Compound; Case; Functional; Remark; Result
H loss from cyclo[CH(O)CH2CH2CHCHCH]* to the surface, giving cyclo[CH(O)CH2CHCHCHCH]* + H*, on Ru(10-15); -; optB88-vdW//rev-vdW-DF2; not checked against measurements; energy change of the surface reaction, each species adsorbed on its own -0.41 eV
the reaction AlH(CH3)Cl* → AlHCl* + CH3* on Al-terminated θ-CuAl2(001); -; rev-vdW-DF2; -; "transition-state Al–C bond length for the bond being broken 2.71 Å; absolute value of the transition-state imaginary frequency, frozen slab 83 1/cm; net charge on the adsorbate at the saddle point (Bader partitioning) -0.72 e; ZPVE correction to the forward barrier height -0.01 eV"
freestanding (001)-oriented monoclinic HfO2 (P21/c) thin film with a thickness of 6 cation layers; both in-plane lattice parameters strained by -3%, bare faces; HSE06 on r2SCAN+rVV10 geometries; "this method missed its lab check; the k-mesh can miss a band edge"; IP (bulk VBM, average of both sides) 8.82 eV
gaseous SnHI2; name: hydridodiiodotin; ωB97M-V//ωB97X-D3(BJ); not checked against measurements; "IE_v 8.32 eV; adiabatic ionization energy 7.62 eV; AEA 3.35 eV"